Calculated properties

PET-MAD-S 1.6 (machine-learned potential) predicts that La3Tl in Pm-3m (+1.5% (001) biaxial strain, out-of-plane dimension fixed) has an elastic strain energy of 3.916 meV/atom and an average in-plane stress (tensile positive) of 1.289 GPa. DFT (PBEsol) predicts that Ta3Al3C5 in P6_3/mmc (at a pressure of 5 GPa) has a unit-cell edge length a of 3.221 Å, a cell length c of 26.42 Å, a theoretical density of 9.565 g/cm^3 and an average nearest-neighbor distance ⟨dNN⟩ of 2.068 Å. r2SCAN meta-GGA predicts that BAlP2 in R3m has a hole eff. mass (directional harmonic avg.) of 0.350 m_e. BLYP predicts that GeSi2O6 in C222 has a volume per atom of 15.2 A^3/atom. PET-OMAD-S (machine-learned potential) gives ZrS2 in P21/c a volume per atom of 19.8 A^3/atom. PBE+U predicts that EuV6Sn6 in P6/mmm has a unit-cell edge length a of 5.542 Å and a cell length c of 9.333 Å. WC gives Ba2TiSnO6 in P4/mmm a computed min. direct gap of 2.862 eV. DFT-LDA predicts that TiN has a formation enthalpy of -2.46 eV atom⁻¹. Experiment gives TiN (Fm-3m) a formation enthalpy of -338 kJ/mol (fcc). DFT (PBE) gives Mg5Zn2O7 in C2/m (-1.5% biaxial strain in the (100) plane) an elastic strain energy of 4.994 meV/atom and an average in-plane stress (tensile positive) of -5.329 GPa. HSE06@PBE gives Cd2STe in P-4m2 ((110)-plane biaxial strain: +1.5%) a computed min. direct gap of 1.044 eV. DFT (PBE) gives spinel MnIn2O4 a magnetic moment per atom of 0.00 Bohr magnetons per atom. PET-OMat-S+D3(BJ) (machine-learned potential) gives InGaAs2 in P3m1 a formation enthalpy of -0.19 eV atom⁻¹. PET-OMAD-S (machine-learned potential) predicts that HfMo5N6 in C2/m has a modulus of rigidity (Hill average) of 187.6 GPa, a Young's modulus E in the Hill approximation of 471.5 GPa, a Poisson's ratio (Hill) of 0.257, a vL (polycrystal) of 7.508 km/s, a S-wave velocity of the polycrystalline material of 4.295 km/s and a ΘD (elastic) of 657.2 K. r²SCAN+SOC predicts that Ta2W3Ge2Si8 in Fmm2 (+3% (001) biaxial strain, out-of-plane dimension fixed) has a DOS near EF (about ±0.4 eV) of 0.245 states/eV per atom. DFT-LDA predicts that TiNb3Al2C2 in P3m1 (-1.2% biaxial strain in the (0001) plane) has a computed Eg of 0.00 eV. HSE06@PBE gives a sheet of Hf2SnS3Se3 (+1.5% biaxial strain in its plane) a conduction band minimum below the vacuum level of 5.24 eV. DFT-LDA predicts that wurtzite BP in P6_3mc has a computed Eg of 0.79 eV. In experiments on BP (adamantine, F-43m), the band gap is 2.0 eV (300 K). DFT (PBEsol) gives Ba3Si6N4O9 in P3 (-3% biaxial strain in the (0001) plane) (remark: doubtful) a hole eff. mass (directional harmonic avg.) of 7.831 m_e. SevenNet-l3i5 (machine-learned potential) gives FeMn2Ni in P4/mmm (remark: not the ground state; doubtful: it relaxed to a cell whose proportions differ from the given one's by over 8%) a bulk modulus K of 423 GPa. SevenNet-l3i5 (machine-learned potential) predicts that AgGaSTe in R3m has a frequency of the lowest Γ-point optical mode (negative values denote imaginary frequencies) of -44.83 cm^-1. DFT (PBEsol) predicts that Pb3BPO3 in P6_3/mmc has an elastic modulus C44 of 16.03 GPa, a Poisson's ratio (Hill) of 0.300, a vL (polycrystal) of 3.185 km/s, a S-wave velocity of the polycrystalline material of 1.703 km/s and a ΘD (elastic) of 216.9 K. PBE0@PBE gives rhombohedral BiAlO3 (under a pressure of 2.5 GPa, starting symmetry R3c) a computed Eg of 4.86 eV. r²SCAN+rVV10 gives wurtzite MgTe in P6_3mc (+3% [1-100] uniaxial strain) a hole eff. mass (directional harmonic avg.) of 0.498 m_e, an elastic strain energy of 3.431 meV/atom and a σ (uniaxial, tension positive) of 1.127 GPa. DFT (PBEsol) predicts that CsCrP2Se7 in C2 (+1% [100] uniaxial strain) has a magnetic moment per atom of 0.27 Bohr magnetons per atom.